{"compound": "LaCuZn2", "space_group": "R3m", "method": "PBEsol", "lowest zone-center optical phonon frequency (negative if imaginary) [cm-1]": 74.32, "phonon resistivity ρ_ph perpendicular to c at T = 300 K [μΩ-cm]": 27.06, "c-axis ρ_e-ph at 300 K [μΩ-cm]": 80.90, "electron-phonon coupling strength λ": 0.666, "electron mean free path λ (300 K) [nm]": 4.733}
{"compound": "ZrIr2Zn", "space_group": "P4/mmm", "system": "-0.75% biaxial strain in the (110) plane", "method": "r2SCAN", "lowest zone-center optical phonon frequency (negative if imaginary) [cm-1]": 125.6}
{"compound": "Cd4Zn2S3Se3", "space_group": "P3m1", "method": "PBEsol", "lowest zone-center optical phonon frequency (negative if imaginary) [cm-1]": 23.78}
{"compound": "Ga3B4P7", "space_group": "I-4m2", "system": "-1% biaxial strain in the (100) plane", "method": "PBEsol", "lowest zone-center optical phonon frequency (negative if imaginary) [cm-1]": 80.28}